Simulation summary

We ran HSE06 on r2SCAN+rVV10 geometries on an unsupported (101) nanosheet comprising 6 cationic layers of orthorhombic Pca21-HfO2 (polar axis c, with 1 × (OH⁻ added on the positive face and H⁺ added on the negative face) per 36 Å² cell) (remark: not checked against measurements; the bare film is only metastable; sensitive to the arrangement of H) and found that its ionization energy shift with respect to the bare film (referenced to the bulk band edge, average of both faces) is -0.44 eV.
When a free-standing (100) film of 6 cation layers cut from antipolar orthorhombic (Pbca) Hf0.5Zr0.5O2 (indexed on a 10.0 × 5.2 × 5.1 Å cell, Hf and Zr in alternate planes, with 1 HF taken up on each face per 27 Å² cell) is calculated with r2SCAN+rVV10 (remark: not checked against measurements; the bare film is only metastable; sensitive to the arrangement of H), the ionization energy shift with respect to the bare film (referenced to the bulk band edge, average of both faces) is 0.40 eV.